Simulation summary

formula & space group & method & calculated electronic band gap [eV] \\
\hline
CsBrF6 & R-3m & GGA-PBEsol & 3.86 \\